KRbLiHgF6 [F-43m]; DFT (PBEsol) (remark: doubtful: the cell and its end members may not have kept one structure); energy of mixing from Rb2LiHgF6 and K2LiHgF6 in the Fm-3m structure 1.020 meV/atom